Compound & Case & Functional & Remark & C_Q(¹⁷O) [MHz] \\
\hline
amorphous InGaZnO₄ quenched at 270 K/ps & O atom (bonded to 1 In and 2 Ga; 2.29 Å from the defect) at an O vacancy (charge +2; the missing O was bonded to 2 In and 1 Ga; nearest metals Ga at 2.1 Å, In at 2.4 Å, In at 2.8 Å, Ga at 3.5 Å and In at 3.8 Å) & LAK on r²SCAN geometries & such values missed their lab check; a learned potential made the glass; includes a lasting rearrangement of the glass & 5.79 \\